DFT results

| crystal | space group | theory | result |
|---|---|---|---|
| Ga3Cm(BO3)4 | R32 | r2SCAN | Cm local moment mCm 6.46 μB |
| BaTi₆O₁₁ | Cmc2₁ | r²SCAN+U shifted to the HSE06 gap | a-axis refractive index at 589 nm 2.94; nb(589 nm) 2.36; refractive index along the c axis at 589 nm 2.66 |
| Ni₃Co₃S₈ | R3̄m | r2SCAN | 3d-projected local density of states at the Fermi level per eV per nickel atom 0.66; 3d-projected local density of states at the Fermi level per eV per cobalt atom 0.54; 3p-projected local density of states at the Fermi level per eV per sulfur atom 0.35 |
| Zr₂CuIn | I4/mmm | r2SCAN | unscreened plasma frequency 2.63 eV; root-mean-square Fermi velocity 2.50 ×10⁵ m/s; bulk resistivity × electron mean free path 19.5 ×10⁻¹⁶ Ω m²; minimum unscreened plasma frequency 2.52 eV; maximum Drude plasma frequency 2.84 eV; resistivity–mean free path product along the best axis 16.2 ×10⁻¹⁶ Ω m² |
| V₂W₃Cr₂ | R3̄m | r2SCAN | unscreened plasma frequency 5.25 eV; root-mean-square Fermi velocity 6.01 ×10⁵ m/s; bulk resistivity × electron mean free path 11.4 ×10⁻¹⁶ Ω m²; minimum unscreened plasma frequency 4.76 eV; maximum Drude plasma frequency 5.47 eV; resistivity–mean free path product along the best axis 10.5 ×10⁻¹⁶ Ω m² |
| BeAm₂Si₂O₇ | P4̄2₁m | r2SCAN | volume 12.6 Å³ per atom |
| BaYTl₂ | P4/mmm | r2SCAN | real relative permittivity (n² − k²) at 633 nm -8.0; imaginary dielectric function ε2(633 nm) 21 |
| NdGa₂ | P6/mmm | r2SCAN | ρλ figure of merit along the worst transport axis 19.1 ×10⁻¹⁶ Ω m² |
| SrPd₄Ga₈ | I4/mmm | r2SCAN | elastic tensor component C11 179 GPa; elastic tensor component C12 71.4 GPa; elastic tensor component C13 62.2 GPa; elastic tensor component C33 171 GPa; elastic tensor component C44 40.9 GPa; elastic tensor component C66 40.4 GPa |
| YPd₂Ga | R3̄m | r2SCAN | spectral width of the indefinite-permittivity range 0.00 eV; mean imaginary dielectric constant ε₂ due to interband transitions at wavelengths of 800 to 2500 nm 14 |
| Mg₂Rh₁₂B₇ | P6̄ | r2SCAN | calculated band gap Eg 0.00 eV |
| Cd6FeO8 | I4/mmm | r²SCAN+U | magnetization 0.23 T |
| SrTeS₃ | P2₁/m | r²SCAN+rVV10 | calculated minimum vertical band gap in the presence of SOC 0.56 eV |
| Sc₆NiCu | I4/mmm | r2SCAN | ⟨V_Bader⟩(Sc) 19.1 Å^3; ⟨V_Bader⟩(Ni) 26.6 Å^3; ⟨V_Bader⟩(Cu) 25.5 Å^3 |
| lanthanum(III) tungstate (La₂W₃O₁₂) | C2/c | r2SCAN | elastic tensor component C11 112 GPa; elastic tensor component C12 33.1 GPa; elastic tensor component C13 42.1 GPa; elastic tensor component C22 104 GPa; elastic tensor component C23 44.3 GPa; elastic tensor component C33 110 GPa |
| K₃Tl₃PbBr₈ | R3̄m | r²SCAN+rVV10 | mean net atomic charge of K from Bader analysis 0.84 e; mean net atomic charge of Tl from Bader analysis 0.68 e; mean net atomic charge of Pb from Bader analysis 1.19 e; mean net atomic charge of Br from Bader analysis -0.72 e |
| Ti2MnCo5B2 | P4/mbm | r2SCAN | minimum Co–B interatomic distance 2.04 Å; minimum Ti–B interatomic distance 2.43 Å; minimum Mn–Co interatomic distance 2.44 Å |
| Pd₃Se | Cmcm | r2SCAN | volume-specific absorption cross-section σ_abs/V of a small sphere in H₂O (400–700 nm) 17 μm²/μm³; volume-specific absorption cross-section σ_abs/V of a small sphere in H₂O (700–1350 nm) 5.5 μm²/μm³ |
| Sr₄Mg₃Zn₂ | C2/m | r2SCAN | density of electronic states at εF 0.71 per eV per atom |
| Ba₂SiSe₂S₂ | P2₁/m | r²SCAN+rVV10 | ΔE(VB1–VB2) 0.08 eV |
| Ta3Fe5B2 | P4/mbm | r2SCAN | total spin mag. moment incl. SO coupling 0.40 μB per formula unit |
| PdAg5Au4 | P4/mmm | r2SCAN | volume-specific absorption cross-section σ_abs/V of a small sphere in H₂O (400–700 nm) 33 μm²/μm³; volume-specific absorption cross-section σ_abs/V of a small sphere in H₂O (700–1350 nm) 2.0 μm²/μm³ |
| LiPt₇ | Fm3̄m | r2SCAN | unscreened plasma frequency 6.71 eV; root-mean-square Fermi velocity 4.70 ×10⁵ m/s; bulk resistivity × electron mean free path 5.62 ×10⁻¹⁶ Ω m² |
| PrYCu2O2S2 | P4mm | r2SCAN | electron mass m* in the basal (ab) plane 0.35 m_e; conduction-band effective mass along c 0.67 m_e |